First-principles data

Crystal; Space group; Case; Method; Remark; Result
trirutile Cr2WO6 (100) surface; -; film thickness 4.6 Å; HSE; not the ground state; ionization potential (IP) 6.98 eV
Y3Ni8Ag; R3m; Sr substituting for Y (next to 12 Ni and 4 Y), 1 in 9; HSE; -; D(E) averaged from about 0.4 eV below to about 0.4 eV above EF 0.511 states/eV per atom
Ag4CdGe2S7; Cc; Se substituting for Ge (site 2 of 2), 1 in 4; HSE; -; ΔE_sub 2.86 eV
TaNb3O8; Immm, #71; -; optPBE-vdW; -; D(E) averaged from about 0.4 eV below to about 0.4 eV above EF 0.349 states/eV per atom
ZrAu3; Pmmn; (100) surface, 4.8 Å film; r²SCAN+SOC; doubtful: it includes the strain energy of another functional's geometry; surface energy γ 1.19 J/m2
NiTa2Se6; C2/m, #12; sheet, number of layers: 2; r²SCAN+rVV10; -; D(E) averaged from about 0.2 eV below to about 0.2 eV above EF 0.168 states/eV per atom
V3W3Cr2 (010) surface; Immm, #71; film thickness 8.5 Å; GAM; doubtful: it includes the strain energy of another functional's geometry; surface energy γ 3.64 J/m2
wolframite-type ScTaO4; P2/c, #13; Sc-site Ag (AgSc), x_Ag = 25%; GGA-PBEsol; -; "net spin magnetisation per cell 1.996 μ_B; largest local magnetic moment (spin contribution) 0.750 μ_B"
MgAgP (110) surface; F-43m, #216; film thickness 6.4 Å; r²SCAN; -; ionization potential (IP) 4.30 eV
Pd8Cu2In (001) surface; C2/m, #12; film thickness 11.8 Å; HSEsol; -; work function 4.84 eV
YNiSiN; -; (100) film, about 7 Å thick (on the ordered crystal's own axes); GGA-PBEsol; -; D(E) averaged from about 0.2 eV below to about 0.2 eV above EF 0.564 states/eV per atom
Co3Ag; Pmmn; -; r²SCAN; -; "D(E) averaged from about 0.4 eV below to about 0.4 eV above EF 0.728 states/eV per atom; spin polarisation of the electronic states near the Fermi level -62.69 %; G_VRH 47.97 GPa; VRH-averaged elastic modulus E 128.4 GPa; largest local magnetic moment (spin contribution) 2.013 μ_B; Poisson's ratio (Voigt–Reuss–Hill average) 0.338"